Simulation summary

CsErP4O12 (space group P2_1/c, #14)
functional: hybrid DFT (HSE06)
remark: 4f levels left out
calculated band gap: 7.67 eV